Simulation summary

At the HSE06 level, an O vacancy with added H near the interface of amorphous HfO2 on amorphous SiO2 (5.5 Å into the amorphous SiO2 from interface 1) (remark: one site in one model; one charge is only metastable; the passivant doesn't stay bonded at the defect; this method missed its lab check) shows an ε(+2/+1) − E_VBM, a-HfO2 of -0.88 eV.
According to TASK, missing O atom with H added, near the boundary of amorphous HfO2 on amorphous Al2O3 (within non-crystalline Al2O3, 0.9 Å from interface no. 1) (remark: one site in one model; a metastable level in HSE06; the passivant doesn't stay bonded at the defect; a nearby site is lower; a lower state of another sort isn't counted; includes a wider rearrangement of the stack; its depth differs with its charge; the same calculation in HSE06 missed its lab check) has an ε(+3/+2) − E_VBM, a-HfO2 of 3.63 eV.